{"formula": "Ta(NH2)4⁺ + NH2 + 2e⁻ channel in electron ionization of gas-phase Ta(NH2)5", "xc": "PBE0-D3(BJ)//ωB97X-D3(BJ)", "remark": "not checked against measurements", "thermochemical threshold energy at 0 K [eV]": 8.40}
{"formula": "the gas-phase dissociative electron attachment e⁻ + 1,3,5-C6H3F3 → C6H3F2⁻ (SMILES Fc1c[c]cc(F)c1) + F", "case": "parent molecule: 1,3,5-trifluorobenzene", "xc": "B2GP-PLYP-D3(BJ)//ωB97X-D3(BJ)", "remark": "not checked against measurements", "thermochemical threshold energy at 0 K [eV]": 3.75}
{"formula": "electron ionization of gaseous SiH2(SH) with neutral loss of SiH2 to leave SH⁺ and 2 free electrons", "xc": "CCSD(T)//ωB97X-D3(BJ)", "remark": "not checked against measurements", "thermochemical threshold energy at 0 K [eV]": 13.14}
{"formula": "gas-phase dissociative ionization e⁻ + C4F10 → n-C3F7⁺ + CF3 + 2 e⁻", "case": "parent molecule: decafluorobutane", "xc": "PBE0-D3(BJ)//ωB97X-D3(BJ)", "thermochemical threshold energy at 0 K [eV]": 12.76}
{"formula": "the gas-phase dissociative ionization e⁻ + MoO2FCl → MoO2Cl + F⁺ + 2 e⁻", "xc": "B2GP-PLYP-D3(BJ)//ωB97X-D3(BJ)", "remark": "not checked against measurements", "thermochemical threshold energy at 0 K [eV]": 23.00}
{"formula": "gas-phase dissociative electron attachment e⁻ + BMe3(NCMe) → BMe2(NCMe)⁻ + CH3", "case": "NCMe: acetonitrile", "xc": "ωB97M-V//ωB97X-D3(BJ)", "remark": "not checked against measurements", "thermochemical threshold energy at 0 K [eV]": 1.85}
{"formula": "NF2⁺ + NF2 + 2e⁻ channel in electron ionization of gaseous N2F4", "case": "parent molecule: tetrafluorohydrazine", "xc": "ωB97M-V//ωB97X-D3(BJ)", "thermochemical threshold energy at 0 K [eV]": 12.35}
{"formula": "IrF2⁺ + NH2 + 2e⁻ channel in electron ionization of gas-phase IrF2(NH2)", "xc": "ωB97M-V//ωB97X-D3(BJ)", "remark": "not checked against measurements", "thermochemical threshold energy at 0 K [eV]": 13.16}
{"formula": "the gas-phase dissociative ionization e⁻ + SnFCl → SnCl + F⁺ + 2 e⁻", "xc": "PBE0-D3(BJ)//ωB97X-D3(BJ)", "remark": "not checked against measurements", "thermochemical threshold energy at 0 K [eV]": 22.39}
{"formula": "the gas-phase dissociative electron attachment e⁻ + InMe(NH2)2 → InMe(NH2) + NH2⁻", "xc": "PBE0-D3(BJ)//ωB97X-D3(BJ)", "remark": "not checked against measurements", "thermochemical threshold energy at 0 K [eV]": 2.47}
{"formula": "dissociative electron capture by gaseous HCO to give CO + H⁻", "xc": "r2SCAN-D4//ωB97X-D3(BJ)", "remark": "not checked against measurements", "thermochemical threshold energy at 0 K [eV]": 0.26}
{"formula": "the gas-phase dissociative electron attachment e⁻ + Mo(O)EtCl → Mo(O)Et + Cl⁻", "xc": "r2SCAN-D4//ωB97X-D3(BJ)", "remark": "not checked against measurements; a ground state's spin is unsure", "thermochemical threshold energy at 0 K [eV]": 0.99}
{"formula": "RuOI⁺ + I + 2e⁻ channel in electron ionization of gaseous RuOI2", "xc": "B2GP-PLYP-D3(BJ)//ωB97X-D3(BJ)", "remark": "not checked against measurements; a ground state's spin is unsure", "thermochemical threshold energy at 0 K [eV]": 11.61}
{"formula": "Pd(CO)3⁺ + CO + 2e⁻ channel in electron ionization of gas-phase Pd(CO)4", "xc": "B2GP-PLYP-D3(BJ)//ωB97X-D3(BJ)", "remark": "not checked against measurements", "thermochemical threshold energy at 0 K [eV]": 9.10}
{"formula": "gas-phase ion-pair formation e⁻ + BHMe2 → BMe2⁺ + H⁻ + e⁻", "xc": "PBE0-D3(BJ)//ωB97X-D3(BJ)", "remark": "not checked against measurements", "thermochemical threshold energy at 0 K [eV]": 9.72}
{"formula": "gas-phase ion-pair formation e⁻ + LaMeCl2 → LaCl2⁺ + CH3⁻ + e⁻", "xc": "PBE0-D3(BJ)//ωB97X-D3(BJ)", "remark": "not checked against measurements", "thermochemical threshold energy at 0 K [eV]": 8.71}
{"formula": "gas-phase dissociative ionization e⁻ + InMe(NMe3) → InMe⁺ + NMe3 + 2 e⁻", "xc": "r2SCAN-D4//ωB97X-D3(BJ)", "remark": "not checked against measurements", "thermochemical threshold energy at 0 K [eV]": 7.77}
{"formula": "Si(OSiH3)(g) + e⁻ → Si(g) + SiH3O⁻(g)", "xc": "PBE0-D3(BJ)//ωB97X-D3(BJ)", "remark": "not checked against measurements", "thermochemical threshold energy at 0 K [eV]": 2.01}
{"formula": "gas-phase dissociative electron attachment e⁻ + FeCpCl(CO) → FeCp(CO)⁻ + Cl", "xc": "r2SCAN-D4//ωB97X-D3(BJ)", "remark": "not checked against measurements; a ground state's spin is unsure", "thermochemical threshold energy at 0 K [eV]": 2.62}
{"formula": "gas-phase ion-pair formation e⁻ + MoO2Et → Mo(O)Et⁺ (rearranged) + O⁻ + e⁻", "xc": "PBE0-D3(BJ)//ωB97X-D3(BJ)", "remark": "not checked against measurements; a ground state's spin is unsure", "thermochemical threshold energy at 0 K [eV]": 12.54}
{"formula": "gas-phase dissociative electron attachment e⁻ + Ta(NEt2)2 → Ta(NEt2) + NEt2⁻", "xc": "PBE0-D3(BJ)//ωB97X-D3(BJ)", "remark": "not checked against measurements", "thermochemical threshold energy at 0 K [eV]": 3.33}
{"formula": "the gas-phase dissociative ionization e⁻ + WFCl3 → WCl3⁺ + F + 2 e⁻", "xc": "CCSD(T)//ωB97X-D3(BJ)", "remark": "not checked against measurements; a ground state's spin is unsure", "thermochemical threshold energy at 0 K [eV]": 13.26}
{"formula": "gas-phase dissociative ionization e⁻ + Ir(dmae) → Ir + dmae⁺ (rearranged) + 2 e⁻", "case": "dmae: 2-dimethylaminoethoxo", "xc": "r2SCAN-D4//ωB97X-D3(BJ)", "remark": "not checked against measurements", "thermochemical threshold energy at 0 K [eV]": 8.48}
{"formula": "gas-phase dissociative ionization e⁻ + dmap → CH2NMe2⁺ + MeCHO + 2 e⁻", "case": "parent molecule: 1-dimethylamino-2-propoxyl radical", "xc": "r2SCAN-D4//ωB97X-D3(BJ)", "remark": "not checked against measurements", "thermochemical threshold energy at 0 K [eV]": 5.85}